DFT results

crystal, space group, theory, arithmetic mean of the Voigt and Reuss shear moduli [GPa], aggregate Young's modulus Y (VRH) [GPa], Poisson's ratio νH in the Hill approximation, polycrystalline P-wave velocity [km/s], polycrystalline shear wave velocity [km/s], Debye temperature (elastic) [K]
FeCo4Pt, Amm2, EAM (force field), 50.69, 138.8, 0.369, 4.585, 2.090, 309.8